Crystal, Symmetry, Functional, Result
intermetallic SrIrIn3, "P21/m, no. 11", DFT-r2SCAN, CIELAB lightness 79; redness (a*) -1; b* coordinate in CIELAB colour space 6; chroma in the CIE L*a*b* colour space 6
perovskite ErLaO3, -, DFT-r2SCAN, bulk modulus K 154 GPa
Tl2ZrBr6 (thallium zirconium bromide), "R-3, no. 148", r2SCAN+rVV10, conduction-band effective mass 1.90 m_e
Zr3PtN, Cmcm, DFT-r2SCAN, R(450 nm) 47 %; R(550 nm) 54 %; R(633 nm) 54 %; R(650 nm) 54 %
SrCd5Cl12 (strontium cadmium chloride), "C2/m, no. 12", DFT-HSE06, theoretical E_gap with SO coupling 5.00 eV
intermetallic Sr5Ag2Sn, "I4/mcm, no. 140", DFT-r2SCAN, total DOS at the Fermi energy calculated with SOC 0.51 per eV per atom
intermetallic W8Mo2Fe, "C2/m, no. 12", DFT-r2SCAN, formation energy 0.07 eV per atom
EuPdTl2, Cmcm, DFT-r2SCAN, electric field gradient (EFG) V_zz at europium nuclei 8.76 ×10²¹ V/m²; asymmetry parameter η of the Eu EFG tensor 0.57; magnitude of the Eu quadrupole coupling constant 191 MHz; highest pure quadrupole resonance frequency of europium 54.3 MHz; electric field gradient (EFG) V_zz at palladium nuclei 5.46 ×10²¹ V/m²; asymmetry parameter η of the Pd EFG tensor 0.05
Mo3CrB4 (molybdenum chromium boride), "Amm2, no. 38", DFT-r2SCAN, formation energy -0.47 eV per atom
intermetallic MgZrRhGa, "F-43m, no. 216", DFT-r2SCAN, volume per atom 17.0 Å³/atom
Ni2In-type H2Sr, -, DFT-r2SCAN, valence-band separation E_v1 − E_v2 1.21 eV
Bi4PdO7 (bismuth palladium oxide), "C2/m, no. 12", DFT-r2SCAN, average atomic basin volume of bismuth from Bader analysis 17.6 Å3; average atomic basin volume of palladium from Bader analysis 16.5 Å3; average atomic basin volume of oxygen from Bader analysis 12.9 Å3